Pb2MnAlO2(BO3)2 in P2_1/c, monoclinic by r2SCAN+U => Curie point temperature 26 K, mean-field ordering temperature 36 K, Curie–Weiss θ 36 K, magnon bandwidth 8.2 meV, spin-wave stiffness 26 meV Å², exchange stiffness constant Aex 0.24 pJ/m
HfTi2NiPd3As4 in Pm, monoclinic by r²SCAN => product of resistivity and electron mean free path along the least favourable axis 313 ×10⁻¹⁶ Ω m²
CaMg30NiO32 in P4/mmm, tetragonal by r2SCAN+U => effective density of states in the valence band at 300 K 1.5e+20 per cm³, energy separation to the next valence band of the same spin 0.43 eV, magnitude of the VBM offset between spin channels 0.83 eV
SrGe2O3S2 in P21/c by r²SCAN => valence-band separation Ev1 − Ev2 0.00 eV